{"compound": "Te2Se", "space_group": "R3m", "system": "-3% biaxial strain in the (0001) plane, other dimensions held", "method": "EV93", "calculated band gap [eV]": 0.56}
{"compound": "GaSi5", "space_group": "P-6m2", "system": "on the lattice of GaAl5", "method": "hybrid DFT (HSE06)", "calculated band gap [eV]": 0.00}
{"compound": "ScTiAg4Al2", "space_group": "P4/mmm", "method": "hybrid DFT (HSE06)", "calculated band gap [eV]": 0.00}
{"compound": "ordered Ta0.5Nb0.5N", "space_group": "Pmma", "method": "DFT (r2SCAN)", "calculated band gap [eV]": 0.00}
{"compound": "ordered Ga0.75Al0.25As", "space_group": "Cm", "method": "PBE0", "calculated band gap [eV]": 1.38, "expt.": "Ga0.75Al0.25As (alloy, F-43m): band gap = 1.81 eV (film, 300 K, direct, reflectivity)"}
{"compound": "TaV2C3", "space_group": "P-6m2", "method": "DFT (PBEsol)", "calculated band gap [eV]": 0.00}
{"compound": "NaHTe", "space_group": "C2", "method": "WC", "calculated band gap [eV]": 2.40}
{"compound": "Mo2Ru", "space_group": "I4/mmm", "method": "DFT (r2SCAN)", "calculated band gap [eV]": 0.00}
{"compound": "Ni3Ga2Al", "space_group": "P4/mmm", "method": "hybrid DFT (HSE06)", "calculated band gap [eV]": 0.00}
{"compound": "CaCoOS", "space_group": "Cmc21", "method": "DFT (PBEsol)", "remark": "doubtful: the gap is so narrow that the bands may be crossed or inverted", "calculated band gap [eV]": 0.02}
{"compound": "delta-WN", "space_group": "P-6m2", "system": "+3.6% shear strain between [1-100] and [11-20]", "method": "DFT (r2SCAN)", "calculated band gap [eV]": 0.00}
{"compound": "ZrVI6", "space_group": "P-31m", "method": "HSE06+SOC", "remark": "not the ground state", "calculated band gap [eV]": 1.57}